Simulation summary

IrPt₂ in P-3m1, no. 164, (10-10) slab, 21.5 Å thick by r2SCAN → average nearest-neighbor distance 2.694 Å, distance between the top and bottom atomic planes of the slab 20.60 Å, separation of the closest pair of atoms 2.618 Å
KHI2 in I4/mcm, (100) surface, 11.8 Å film by HSE06 → ionization potential (IP) 6.62 eV
SnGe11 in R3, As substituting for Ge (site 2 of 7), 1 in 44 by HSE06 → near-Fermi-level density of states (DOS, window half-width ≈ 0.4 eV) 0.134 states/eV per atom
Ni₃Cu₃S₈ in R-3m, no. 166 by rev-vdW-DF2 → near-Fermi-level density of states (DOS, window half-width ≈ 0.4 eV) 0.667 states/eV per atom
RuPt₅Pd₄ in P4/mmm, no. 123, (110) slab, 7.7 Å thick by HSE06 → calculated Eg 0.00 eV
Sc₃Cu₄Sn₂ in P31m, no. 157, neutral tin-on-scandium antisite (Sn_Sc), 27-site supercell, all Δμ = 0 relative to the elemental phases by r2SCAN → E_f 2.26 eV
Sr₂CuGaO₃S in P4/nmm, no. 129, tin on the gallium site (Sn_Ga), x_Sn = 12.5% by r2SCAN → unit cell dimension a 3.899 Å, c-axis length 15.71 Å, mean dopant–neighbour distance over the 5 closest atoms 2.064 Å, relative variation of the volume per atom 1.901 %
BaVNiP₂ in I-4m2, no. 119 by PET-OMat-S (machine-learned potential) → V/N 19.6 A^3/atom